Simulation summary

crystal	space group	method	result
IrPbNaF6	P312	DFT (r2SCAN)	net spin moment 0.00 Bohr magnetons per atom
lanthanum yttrium oxide	P3m1	hybrid DFT (HSE06)	computed band gap 5.53 eV